DFT results

Ba3NF3 (P21/m) | r²SCAN | lattice parameter a 7.601 Å | b lattice parameter 4.052 Å | cell length c 10.60 Å | mass per unit volume 5.025 g cm⁻³ | average distance from each atom to its closest neighbor 2.661 Å | β angle of the conventional unit cell 102.2 deg
InGaN2 (Amm2), neutral Ga vacancy (site 1 of 2), 32-atom cell, from the pure elements | PET-OMat-S+D3(BJ) (machine-learned potential) | formation energy 7.11 eV
KLi2LuSb2 (P-3m1), (11-20) slab, d_slab = 6.9 Å | r²SCAN | electron affinity 2.47 eV
CdAlAsSe(11-20) slab (R3m), 8.2-Å-thick slab | HSE06 | specific surface energy 0.48 J/m^2
CsAuTe<sub>2</sub>Se (C2/c) | HSE06 | lattice parameter a 6.957 Å | b lattice parameter 13.79 Å | cell length c 8.446 Å | mass per unit volume 5.627 g cm⁻³ | average distance from each atom to its closest neighbor 2.820 Å | β angle of the conventional unit cell 104.7 deg
CuInSTe(010) slab (Cc), 8.2-Å-thick slab | WC | electron affinity 4.03 eV
TaMn<sub>2</sub>Cr<sub>3</sub> (Amm2) | r²SCAN | density of states N(E) averaged over approximately E<sub>F</sub> ± 0.4 eV 0.926 states/eV per atom | energy relative to the composition-weighted average of TaCr<sub>5</sub> and TaMn<sub>5</sub> in their Cmmm forms 66.99 meV atom⁻¹
CoNi<sub>2</sub>Cu (P4/mmm), neutral Ni on the Co site, 32-atom supercell | r²SCAN | density of states N(E) averaged over approximately E<sub>F</sub> ± 0.4 eV 0.824 states/eV per atom | degree of spin polarisation around E<sub>F</sub> -64.32 % | total spin moment m<sub>s</sub> of the cell 23.59 μ_B | largest single-site spin moment (m<sub>max</sub>) 2.044 μ_B
Ti<sub>2</sub>TaMn(110) slab (P4/mmm), 16.8-Å-thick slab | HISS | density of states N(E) averaged over approximately E<sub>F</sub> ± 0.2 eV 0.584 states/eV per atom
Heusler HfPd<sub>2</sub>Sn(110) slab, 11.5-Å-thick slab | optB86b-vdW | density of states N(E) averaged over approximately E<sub>F</sub> ± 0.2 eV 0.638 states/eV per atom
Y4CNSe2 (P2/m), neutral Se vacancy (site 2 of 2), 32-atom cell | HSE06 | density of states N(E) averaged over approximately E<sub>F</sub> ± 0.4 eV 0.241 states/eV per atom
Zr2PtGa3 (P63/mmc), neutral Ga-on-Pt antisite, 36-atom cell, from the pure elements | HSE06 (remark: doubtful: it includes the strain energy of another functional's geometry) | formation energy 1.45 eV